Computed values

In3Te in Imm2 was studied in PBEsol, where its density of states within about 0.2 eV of the Fermi level equals 0.287 states/eV per atom and its mean Fermi velocity equals 9.276 10⁵ m/s. monoclinic VNbCN in No. 12 (at p = 3 GPa) was studied in PBEsol, where its density of states within about 0.2 eV of the Fermi level equals 0.393 states/eV per atom.